When an O atom (neighbours Ga at 1.85 Å (which has 4 O), Ga at 1.87 Å (3 O), Zn at 1.99 Å (4 O); 2.69 Å from the defect) at an O vacancy (charge +1; the missing O was bonded to 1 In, 1 Ga and 2 Zn; nearest metals Ga at 1.8 Å, In at 2.1 Å, Zn at 2.3 Å, Zn at 2.5 Å and In at 3.6 Å) in amorphous phase of InGaZnO4 (270 K/ps quench) is calculated with LAK on r²SCAN geometries (remark: not checked against measurements; a learned potential made the glass; this form is never the stable one in HSE06), the Fermi contact coupling A_iso of ¹⁷O is -43.3 MHz, the smallest-magnitude principal value of the ¹⁷O hyperfine tensor is -35.0 MHz, the intermediate-magnitude principal component of the oxygen-17 hyperfine interaction is -35.4 MHz and the largest-magnitude principal component of the oxygen-17 hyperfine interaction is -59.6 MHz.